DFT results

formula	symmetry	system	method	ΔEf [eV]
cobalt blue (CoAl2O4)	-	neutral oxygen vacancy, oxygen-rich environment	r2SCANh	6.59
orthorhombic La3Ni2O7	Cmcm	neutral oxygen vacancy, oxygen-rich environment	r²SCAN	2.63
Ti4Ni4Si7	I4/mmm	neutral Ni vacancy, Ni-rich	r²SCAN	1.77
TaRh4Zn3	P4/mmm	neutral zinc vacancy, zinc-rich environment	r²SCAN	2.28
SiAs4Se8	F-43m	neutral selenium vacancy, selenium-rich environment	r2SCAN+rVV10	1.23
ordered Mg0.5Zn0.5Se	Pmn21	neutral zinc vacancy, zinc-rich environment	r2SCAN+rVV10	4.19
Mg2CdTe3	Cc	neutral tellurium vacancy, tellurium-rich environment	r²SCAN	3.22
SmRhO3	Pnma	neutral oxygen vacancy, oxygen-rich environment	r²SCAN	3.82
Cd2ZnSe3	Imm2	neutral zinc vacancy, zinc-rich environment	r2SCAN+rVV10	3.68
Rb2Sb4S7	P21/c	neutral sulfur vacancy, sulfur-rich environment	r²SCAN	1.24
Co2Al5	P63/mmc	neutral cobalt vacancy, cobalt-rich environment	r²SCAN	1.23
TmGaS3	Ama2	neutral sulfur vacancy, sulfur-rich environment	HSE06+D3	3.12
Cr4OsGaC2	P-6m2	neutral gallium vacancy, gallium-rich environment	PBEsol	1.08
Tb8Cu3Te16	P1	neutral copper vacancy, copper-rich environment	r2SCAN+rVV10	-0.26
Ba3SrRu2O9	C2/c	neutral oxygen vacancy, oxygen-rich environment	r²SCAN	3.36
YPdGa	Pnma	neutral yttrium vacancy, yttrium-rich environment	r²SCAN	3.28
Cu2ZnSiTeSe3	Cm	neutral Zn vacancy, Zn-rich	r²SCAN	1.13
La2AlTe	Cmcm	neutral aluminum vacancy, aluminum-rich environment	r2SCAN+rVV10	1.93
Ni7Pt5	P2	neutral platinum vacancy, platinum-rich environment	r²SCAN	1.57
MgTiN2	R-3m	neutral nitrogen vacancy, nitrogen-rich environment	PBEsol	1.99
LuPtGa5	P4/mmm	neutral gallium vacancy, gallium-rich environment	r²SCAN	0.33
ordered Mg0.75Hg0.25Te	P-43m	neutral mercury vacancy, mercury-rich environment	r2SCAN+rVV10	2.63
MnSiO3	C2/c	neutral manganese vacancy, manganese-rich environment	r2SCAN+U	4.06
sulvanite-type Cu3TaS4	P-43m	neutral copper vacancy, copper-rich environment	r²SCAN	1.08